Calculated properties

| Formula | Space group | System | Method | Remark | Result |
|---|---|---|---|---|---|
| zirconium monosilicide | Cmcm, no. 63 | random vacancies on the Zr sublattice, defect-to-lattice-site ratio 6.2:100, corresponding to 12% of the zirconium positions | DFT (PBEsol) | - | r.m.s. atomic displacement √⟨u²⟩ relative to the lattice sites 0.06 Å; largest principal strain against the perfect crystal at equal volume (in any cell, uncertain by up to 2 points) 1.2 % |
| Al3Hf | I4/mmm | randomly placed Hf vacancies, D022 structure, 6.2 per 100 lattice sites, or 25% of the Hf sites | DFT (PBEsol) | - | r.m.s. atomic displacement √⟨u²⟩ relative to the lattice sites 0.11 Å; largest principal strain against the perfect crystal at equal volume (in any cell, uncertain by up to 2 points) 0.7 % |
| Mo2N | I41/amd | randomly placed H atoms on N sites, 6.2 per 100 lattice sites, or 19% of the N sites | DFT (PBEsol) | the perfect host distorts too; even the perfect host changes shape in PBEsol, so it may not keep this structure | r.m.s. atomic displacement √⟨u²⟩ relative to the lattice sites 0.07 Å; largest principal strain against the perfect crystal at equal volume (in any cell, uncertain by up to 2 points) 1.8 % |
| MoSi2 | I4/mmm | randomly placed interstitial O atoms, 12.2 per 100 lattice sites | DFT (PBEsol) | a cell changed shape, which a film might not allow; not fully relaxed | r.m.s. atomic displacement √⟨u²⟩ relative to the lattice sites 0.27 Å; largest principal strain against the perfect crystal at equal volume (in any cell, uncertain by up to 2 points) 3.5 %; mean coordination number (CN) of an interstitial with Si atoms 2.2; mean coordination number (CN) of an interstitial with Mo atoms 1.8 |
| niobium disilicide | P6₂22, no. 180 | Nb randomly substituted for Si, defect-to-lattice-site ratio 5.8:100, corresponding to 9% of the silicon positions | DFT (PBEsol) | - | r.m.s. atomic displacement √⟨u²⟩ relative to the lattice sites 0.08 Å; largest principal strain against the perfect crystal at equal volume (in any cell, uncertain by up to 2 points) 1.1 % |
| Ta2N | P-3m1 | randomly placed Ta vacancies, 3.0 per 100 lattice sites, or 5% of the Ta sites | DFT (PBEsol) | - | r.m.s. atomic displacement √⟨u²⟩ relative to the lattice sites 0.05 Å; largest principal strain against the perfect crystal at equal volume (in any cell, uncertain by up to 2 points) 0.6 % |
| tungsten monocarbide | P6̄m2, no. 187 | O randomly substituted for C, defect-to-lattice-site ratio 11.8:100, corresponding to 24% of the carbon positions | DFT (PBEsol) | - | r.m.s. atomic displacement √⟨u²⟩ relative to the lattice sites 0.11 Å; largest principal strain against the perfect crystal at equal volume (in any cell, uncertain by up to 2 points) 1.5 % |
| cobalt monoaluminide | Pm3̄m, no. 221 | random vacancies on the Co sublattice, defect-to-lattice-site ratio 11.8:100, corresponding to 24% of the cobalt positions | DFT (PBEsol) | - | r.m.s. atomic displacement √⟨u²⟩ relative to the lattice sites 0.07 Å; largest principal strain against the perfect crystal at equal volume (in any cell, uncertain by up to 2 points) 0.4 % |
| titanium disilicide | Fddd, no. 70 | random vacancies on the Ti sublattice, defect-to-lattice-site ratio 6.2:100, corresponding to 19% of the titanium positions | DFT (PBEsol) | - | r.m.s. atomic displacement √⟨u²⟩ relative to the lattice sites 0.10 Å; largest principal strain against the perfect crystal at equal volume (in any cell, uncertain by up to 2 points) 0.6 % |
| scandium trialuminide | Pm3̄m, no. 221 | Al randomly substituted for Sc, defect-to-lattice-site ratio 5.8:100, corresponding to 23% of the scandium positions | DFT (PBEsol) | - | r.m.s. atomic displacement √⟨u²⟩ relative to the lattice sites 0.04 Å; largest principal strain against the perfect crystal at equal volume (in any cell, uncertain by up to 2 points) 0.1 % |
| W | Im-3m | randomly placed interstitial C atoms, 3.0 per 100 lattice sites | DFT (PBEsol) | - | r.m.s. atomic displacement √⟨u²⟩ relative to the lattice sites 0.11 Å; largest principal strain against the perfect crystal at equal volume (in any cell, uncertain by up to 2 points) 0.7 %; mean coordination number (CN) of an interstitial with W atoms 6 |
| niobium trialuminide | I4/mmm, no. 139 | oxygen atoms inserted at random interstitial positions, tetragonal D022, 6.2 defects for every 100 host lattice sites | DFT (PBEsol) | - | r.m.s. atomic displacement √⟨u²⟩ relative to the lattice sites 0.09 Å; largest principal strain against the perfect crystal at equal volume (in any cell, uncertain by up to 2 points) 1.4 %; mean coordination number (CN) of an interstitial with Al atoms 4.1; mean coordination number (CN) of an interstitial with Nb atoms 1 |
| molybdenum | Im3̄m, no. 229 | hydrogen atoms inserted at random interstitial positions, concentration of 12.0 per 100 host sites | DFT (PBEsol) | - | r.m.s. atomic displacement √⟨u²⟩ relative to the lattice sites 0.06 Å; largest principal strain against the perfect crystal at equal volume (in any cell, uncertain by up to 2 points) 0.2 %; mean coordination number (CN) of an interstitial with Mo atoms 4 |
| Al₃Ni | Pnma, no. 62 | Al randomly substituted for Ni, defect-to-lattice-site ratio 6.2:100, corresponding to 25% of the nickel positions | DFT (PBEsol) | many defects may have changed form on relaxing; a cell changed shape, which a film might not allow | r.m.s. atomic displacement √⟨u²⟩ relative to the lattice sites 0.21 Å; largest principal strain against the perfect crystal at equal volume (in any cell, uncertain by up to 2 points) 3.4 % |
| rhodium aluminide | Pm3̄m, no. 221 | random vacancies on the Rh sublattice, defect-to-lattice-site ratio 2.8:100, corresponding to 6% of the rhodium positions | DFT (PBEsol) | - | r.m.s. atomic displacement √⟨u²⟩ relative to the lattice sites 0.05 Å; largest principal strain against the perfect crystal at equal volume (in any cell, uncertain by up to 2 points) 0.2 % |
| titanium(IV) carbide | Fm3̄m, no. 225 | Cl randomly substituted for C, defect-to-lattice-site ratio 12.0:100, corresponding to 24% of the carbon positions | DFT (PBEsol) | - | r.m.s. atomic displacement √⟨u²⟩ relative to the lattice sites 0.21 Å; largest principal strain against the perfect crystal at equal volume (in any cell, uncertain by up to 2 points) 0.7 % |